Calculated properties

Within DFT-PBEsol, Ta3Ti2 (I4/mmm, #139) (remark: without LO-TO splitting) is found to have a highest optical phonon frequency at Γ of 211 cm-1. Within PET-MAD-S 1.6 (machine-learned potential), V4GaAlN2 (P-6m2, #187) is found to have a mean atomic volume of 11.3 Å³/atom. CrGeF6 (R-3, #148) was studied in DFT-r2SCAN, where its formation energy equals -2.69 eV per atom. Within DFT-PBEsol, Pt3Au2Cu (P-3m1) (-0.5% uniaxial strain along [1-100]) (remark: without LO-TO splitting) is found to have a highest optical phonon frequency at Γ of 245 cm-1. Within rigid-ion Morse (force field), tetragonal GeO2 (uniaxial strain ∥ [110]: +1.6%) is found to have a ΔE vs. the undeformed cell of 3.127 meV per atom and a uniaxial stress (tension positive) of 6.518 GPa. Sc2S (P4/nmm, #129) was studied in DFT-r2SCAN, where its electrical resistivity at 300 K equals 64.9 μΩ-cm. CuIn4AlSe8 (P-42m, #111) was studied in HISS+SOC, where its lowest q = 0 optical phonon frequency ν_opt (minus sign if imaginary) equals 47.11 cm-1. CsLiSe (P4/nmm, #129) was studied in DFT-PBEsol, where its θD^el equals 188.4 K. Within DFT-PBEsol, TaN (P-62m, #189) ((0001) in-plane biaxial strain of -1.6%) is found to have a lowest q = 0 optical phonon frequency ν_opt (minus sign if imaginary) of 150.7 cm-1. Zr2AuZn (P4/mmm, #123) was studied in DFT-r2SCAN, where its formation energy equals -0.40 eV per atom. Within optB88-vdW, Zr4S2Se5Te (P3m1, #156) is found to have a near-Fermi-level density of states (DOS, window half-width ≈ 0.4 eV) of 0.234 states/eV per atom. Mo2WRh5 (Amm2, #38) was studied in DFT-PBEsol, where its mean atomic volume equals 14.1 Å³/atom.